Simulation summary

formula & space group & system & functional & remark & result & experiment \\
\hline
ErLi2Au3 & P4/mmm & - & SevenNet-l3i5 (machine-learned potential) & not the ground state & lowest optical phonon at the zone centre (negative if imaginary) 44.82 cm⁻¹ & - \\
RhCoMnHf & F-43m & - & DFT-PBEsol & - & lowest optical phonon at the zone centre (negative if imaginary) 177.4 cm⁻¹ & - \\
Ti2MoAl & P4/mmm & - & DFT-PBEsol & - & lowest optical phonon at the zone centre (negative if imaginary) 175.4 cm⁻¹ & - \\
SnIn$_2$Si$_3$O$_{11}$ & P1 & - & MACE-MPA-0+D3(BJ) (machine-learned potential) & - & lowest optical phonon at the zone centre (negative if imaginary) 88.59 cm⁻¹ & - \\
Ga$_2$Li$_2$Se$_3$Te & C2 & - & PBEsol+D3(BJ) & - & lowest optical phonon at the zone centre (negative if imaginary) 54.22 cm⁻¹ & - \\
SiO2 & I41/amd & started as anatase & DFT-r2SCAN & - & lowest optical phonon at the zone centre (negative if imaginary) 354.7 cm⁻¹; mean electronic relative permittivity 3.073; long-wavelength refractive index (mean over directions) 1.753; birefringence (extraordinary less ordinary index) 0.017 & SiO2 (amorphous): electronic permittivity = 2.15 (high-frequency dielectric constant); SiO2 (quartz, P3121): refractive index = 1.54 (natural), size of the birefringence = 0.009 (approximate value) \\
Pd$_3$Np & P6$_3$/mmc & - & MACE-MPA-0 (machine-learned potential) & - & lowest optical phonon at the zone centre (negative if imaginary) 48.83 cm⁻¹ & - \\
ZnHg$_3$STe$_3$ & R3m & - & PET-OMat-S (machine-learned potential) & - & lowest optical phonon at the zone centre (negative if imaginary) 16.70 cm⁻¹ & - \\
Mg$_2$HgS$_2$Se & P3m1 & - & DFT-PBEsol & - & lowest optical phonon at the zone centre (negative if imaginary) 31.48 cm⁻¹ & - \\
NiFe$_7$ & Pmmm & - & EAM (force field) & - & lowest optical phonon at the zone centre (negative if imaginary) 63.20 cm⁻¹ & - \\
TiBi$_2$Cu$_2$O$_4$SeS & Cmcm & - & MACE-MPA-0 (machine-learned potential) & - & lowest optical phonon at the zone centre (negative if imaginary) -146.9 cm⁻¹ & - \\
Mg2LaBiO6 & R3 & - & MACE-MPA-0 (machine-learned potential) & - & lowest optical phonon at the zone centre (negative if imaginary) 112.6 cm⁻¹ & - \\
Co$_4$RuMnSc$_2$C$_2$ & I4/mmm & - & PET-OMat-S (machine-learned potential) & - & lowest optical phonon at the zone centre (negative if imaginary) 116.6 cm⁻¹ & - \\
Ga$_2$O$_6$BrCl & R3m & - & MACE-MPA-0 (machine-learned potential) & doubtful: it relaxed to a cell whose proportions differ from the given one's by over 8% & lowest optical phonon at the zone centre (negative if imaginary) -66.89 cm⁻¹ & - \\
LiRhNiGa & F-43m & - & DFT-r2SCAN & - & lowest optical phonon at the zone centre (negative if imaginary) 192.8 cm⁻¹ & - \\
Al$_5$CuFe$_4$ & P4/mmm & - & MACE-MPA-0 (machine-learned potential) & - & lowest optical phonon at the zone centre (negative if imaginary) 99.03 cm⁻¹ & - \\